DFT results

NiPtTi2Si2 (No. 160), +1.2% uniaxial strain parallel to [11-20] by BLYP => cell volume per atom 17 Å³/atom
Sn2ZrSe6 (No. 164) by N12-SX => computed energy band gap 1.1 eV
Lu2WMo (P4mm), -3% biaxial strain in the (100) plane by DFT (PBEsol) => cell volume per atom 20 Å³/atom
HgCd2Mg3Te6 (No. 8), +1.5% uniaxial strain parallel to [100] by vdW-DF2 => conduction-band effective mass 0.09 m_0